Simulation summary

We ran r2SCAN+rVV10 on bis(N,N'-diisopropylacetamidinato)manganese adsorbed on NH2/NH-terminated amorphous Si3N4 (4.3 NH2/nm², 4.3 NH/nm²) (2.33 nm² cell) (remark: one patch of a glass that a learned potential made; the adsorbed molecule has a nearly broken bond; the slab has a lower form) and found that its shortest manganese–nitrogen distance, from the molecule to the surface is 2.31 Å, its shortest nitrogen–hydrogen distance, from the molecule to the surface is 2.37 Å, its maximum fractional increase in the molecule's Mn-N bond length upon adsorption is 34 % and its total Bader charge of the adsorbed molecule is -0.08 e.